DFT results

1. Au2ZnO4 [C2/m], temperature: 900, bands: hse06, carriers: electrons, doping: 19: AMSET without the carriers' screening of phonons (r2SCAN's bands fitted to HSE06's, with spin-orbit coupling) S (AMSET, n_e = 10¹⁹ cm⁻³, T = 900 K) -505 μV/K, AMSET-calculated power factor (PF) at 900 K, maximised over electron concentration 7.1 μW/(cm K²), peak n-type thermoelectric power factor S²σ at 900 K along the most favorable axis, from AMSET 10.2 μW/(cm K²), thermoelectric power factor (PF) anisotropy ratio, best/worst axis, with electron doping optimised for the best axis (AMSET, T = 900 K) 2.6, ZT at optimal n-type doping (T = 900 K, assumed κ_L) 0.53
2. NaCu3TiSe4 [P-43m], temperature: 900, bands: hse06, carriers: electrons, doping: 19: AMSET without the carriers' screening of phonons (r2SCAN's bands fitted to HSE06's, with spin-orbit coupling) S (AMSET, n_e = 10¹⁹ cm⁻³, T = 900 K) -586 μV/K, AMSET-calculated power factor (PF) at 900 K, maximised over electron concentration 10.5 μW/(cm K²), peak n-type thermoelectric power factor S²σ at 900 K along the most favorable axis, from AMSET 10.5 μW/(cm K²), thermoelectric power factor (PF) anisotropy ratio, best/worst axis, with electron doping optimised for the best axis (AMSET, T = 900 K) 1.0, ZT at optimal n-type doping (T = 900 K, assumed κ_L) 0.79
3. C-type Sc2O3, temperature: 900, bands: hse06, carriers: electrons, doping: 19: AMSET without the carriers' screening of phonons (r2SCAN's bands fitted to HSE06's, with spin-orbit coupling) S (AMSET, n_e = 10¹⁹ cm⁻³, T = 900 K) -421 μV/K, AMSET-calculated power factor (PF) at 900 K, maximised over electron concentration 4.2 μW/(cm K²), peak n-type thermoelectric power factor S²σ at 900 K along the most favorable axis, from AMSET 4.2 μW/(cm K²), thermoelectric power factor (PF) anisotropy ratio, best/worst axis, with electron doping optimised for the best axis (AMSET, T = 900 K) 1.0, ZT at optimal n-type doping (T = 900 K, assumed κ_L) 0.31
4. BePo [P63mc], temperature: 900, bands: hse06, carriers: electrons, doping: 19: AMSET without the carriers' screening of phonons (r2SCAN's bands fitted to HSE06's, with spin-orbit coupling) S (AMSET, n_e = 10¹⁹ cm⁻³, T = 900 K) -517 μV/K, AMSET-calculated power factor (PF) at 900 K, maximised over electron concentration 106.1 μW/(cm K²), peak n-type thermoelectric power factor S²σ at 900 K along the most favorable axis, from AMSET 129.1 μW/(cm K²), thermoelectric power factor (PF) anisotropy ratio, best/worst axis, with electron doping optimised for the best axis (AMSET, T = 900 K) 2.1, ZT at optimal n-type doping (T = 900 K, assumed κ_L) 3.12
5. MoO3 [I23], temperature: 900, bands: hse06, carriers: electrons, doping: 19: AMSET without the carriers' screening of phonons (r2SCAN's bands fitted to HSE06's, with spin-orbit coupling) S (AMSET, n_e = 10¹⁹ cm⁻³, T = 900 K) -388 μV/K, AMSET-calculated power factor (PF) at 900 K, maximised over electron concentration 11.8 μW/(cm K²), peak n-type thermoelectric power factor S²σ at 900 K along the most favorable axis, from AMSET 11.8 μW/(cm K²), thermoelectric power factor (PF) anisotropy ratio, best/worst axis, with electron doping optimised for the best axis (AMSET, T = 900 K) 1.0, ZT at optimal n-type doping (T = 900 K, assumed κ_L) 0.48
6. Bi8Sn2CuIr4Co5Zr10 [P-4], temperature: 900, bands: hse06, carriers: electrons, doping: 19: AMSET without the carriers' screening of phonons (r2SCAN's bands fitted to HSE06's, with spin-orbit coupling) S (AMSET, n_e = 10¹⁹ cm⁻³, T = 900 K) -460 μV/K, AMSET-calculated power factor (PF) at 900 K, maximised over electron concentration 12.8 μW/(cm K²), peak n-type thermoelectric power factor S²σ at 900 K along the most favorable axis, from AMSET 31.4 μW/(cm K²), thermoelectric power factor (PF) anisotropy ratio, best/worst axis, with electron doping optimised for the best axis (AMSET, T = 900 K) 8.9, ZT at optimal n-type doping (T = 900 K, assumed κ_L) 0.79
7. Pb3Ba2O8 [C2/m], temperature: 900, bands: hse06, carriers: electrons, doping: 19: AMSET without the carriers' screening of phonons (r2SCAN's bands fitted to HSE06's, with spin-orbit coupling) S (AMSET, n_e = 10¹⁹ cm⁻³, T = 900 K) -320 μV/K, AMSET-calculated power factor (PF) at 900 K, maximised over electron concentration 2.4 μW/(cm K²), peak n-type thermoelectric power factor S²σ at 900 K along the most favorable axis, from AMSET 3.1 μW/(cm K²), thermoelectric power factor (PF) anisotropy ratio, best/worst axis, with electron doping optimised for the best axis (AMSET, T = 900 K) 2.0, ZT at optimal n-type doping (T = 900 K, assumed κ_L) 0.18
8. AlAuTe2 [Ibam], temperature: 900, bands: hse06, carriers: electrons, doping: 19: AMSET without the carriers' screening of phonons (r2SCAN's bands fitted to HSE06's, with spin-orbit coupling) S (AMSET, n_e = 10¹⁹ cm⁻³, T = 900 K) -275 μV/K, AMSET-calculated power factor (PF) at 900 K, maximised over electron concentration 14.9 μW/(cm K²), peak n-type thermoelectric power factor S²σ at 900 K along the most favorable axis, from AMSET 18.7 μW/(cm K²), thermoelectric power factor (PF) anisotropy ratio, best/worst axis, with electron doping optimised for the best axis (AMSET, T = 900 K) 2.1, ZT at optimal n-type doping (T = 900 K, assumed κ_L) 0.87
9. ZnCuLuAsP [P3m1], temperature: 900, bands: hse06, carriers: electrons, doping: 19: AMSET without the carriers' screening of phonons (r2SCAN's bands fitted to HSE06's, with spin-orbit coupling) S (AMSET, n_e = 10¹⁹ cm⁻³, T = 900 K) -293 μV/K, AMSET-calculated power factor (PF) at 900 K, maximised over electron concentration 70.5 μW/(cm K²), peak n-type thermoelectric power factor S²σ at 900 K along the most favorable axis, from AMSET 101.3 μW/(cm K²), thermoelectric power factor (PF) anisotropy ratio, best/worst axis, with electron doping optimised for the best axis (AMSET, T = 900 K) 8.3, ZT at optimal n-type doping (T = 900 K, assumed κ_L) 1.84
10. UBi6O12 [R-3], temperature: 900, bands: hse06, carriers: electrons, doping: 19: AMSET without the carriers' screening of phonons (r2SCAN's bands fitted to HSE06's, with spin-orbit coupling) S (AMSET, n_e = 10¹⁹ cm⁻³, T = 900 K) -660 μV/K, AMSET-calculated power factor (PF) at 900 K, maximised over electron concentration 0.3 μW/(cm K²), peak n-type thermoelectric power factor S²σ at 900 K along the most favorable axis, from AMSET 0.8 μW/(cm K²), thermoelectric power factor (PF) anisotropy ratio, best/worst axis, with electron doping optimised for the best axis (AMSET, T = 900 K) 5.6, ZT at optimal n-type doping (T = 900 K, assumed κ_L) 0.03
11. γ-MoBi2O6, temperature: 900, bands: hse06, carriers: electrons, doping: 19: AMSET without the carriers' screening of phonons (r2SCAN's bands fitted to HSE06's, with spin-orbit coupling) S (AMSET, n_e = 10¹⁹ cm⁻³, T = 900 K) -508 μV/K, AMSET-calculated power factor (PF) at 900 K, maximised over electron concentration 1.2 μW/(cm K²), peak n-type thermoelectric power factor S²σ at 900 K along the most favorable axis, from AMSET 3.0 μW/(cm K²), thermoelectric power factor (PF) anisotropy ratio, best/worst axis, with electron doping optimised for the best axis (AMSET, T = 900 K) 37.8, ZT at optimal n-type doping (T = 900 K, assumed κ_L) 0.10
12. AlInNa2Ge4 [Cc], temperature: 900, bands: hse06, carriers: electrons, doping: 19: AMSET without the carriers' screening of phonons (r2SCAN's bands fitted to HSE06's, with spin-orbit coupling) S (AMSET, n_e = 10¹⁹ cm⁻³, T = 900 K) -438 μV/K, AMSET-calculated power factor (PF) at 900 K, maximised over electron concentration 42.4 μW/(cm K²), peak n-type thermoelectric power factor S²σ at 900 K along the most favorable axis, from AMSET 51.2 μW/(cm K²), thermoelectric power factor (PF) anisotropy ratio, best/worst axis, with electron doping optimised for the best axis (AMSET, T = 900 K) 1.9, ZT at optimal n-type doping (T = 900 K, assumed κ_L) 1.94